Formula	Case	Functional	Remark	Lower bound on log₁₀(r_W,ox/r_SiO2) for oxidized W at 250 °C	log10(r_ox-W/r_SiO2) upper bound (250 °C)
amorphous WO3 with 4.1 OH per nm² (a model of tungsten's native oxide) versus amorphous SiO2 with 4.1 OH per nm²	initial uptake of MoCl5 after the inhibitor (dimethylamino)trimethylsilane (100 Pa; a full layer wherever it stays), precursor at 10 Pa	transition-state theory on r2SCAN+rVV10 (no better than guessing on published processes)	this method missed its lab check on sticking probabilities; first steps on ideal surfaces, not a film's selectivity; one patch of a glass that a learned potential made; the limits are for a further step that takes 1 s or no time; the slab has a lower form; this approach missed its lab check on selectivity; uptake on oxidised W may be too high	0.9	4.1